Calculated properties

r2SCAN+rVV10 shifted to the HSE06 gap gives SnK2Sb2Se6 (P-3) a computed optical absorption onset relative to Eg of 0.45 eV, an optical absorption edge at 10 μm⁻¹ (direct transitions only) of 2.22 eV, a coefficient of direct absorption for 589 nm light of 3.8 per μm and an ideal solar cell efficiency for a 0.5 μm thick absorber with direct absorption only of 19.3 %.